Zr$_{3}$PdSi$_{3}$ (zirconium palladium silicide) [C2/m]
functional: DFT-r2SCAN
average distance from the Pd site to its 4 nearest neighbors: 2.445 angstrom